With r²SCAN on HSE06 geometries, we obtain for an O-site vacancy in α-aluminum(III) oxide (charge +1, spin 1/2, about C2 symmetry, nucleus: O with 4 Al at 1.83 to 2.02 Å, 3.48 Å from the atom with the most spin, mean of 2 alike) (remark: in a test radical the isotropic part was over 25% off the all-electron value) a ¹⁷O hyperfine coupling (A$_{xx}$ + A$_{yy}$ + A$_{zz}$)/3 of -12.3 MHz and a ¹⁷O anisotropic HFCC A$_{aniso}$ (A∥ = A$_{iso}$ + 2A_aniso) of -2.73 MHz.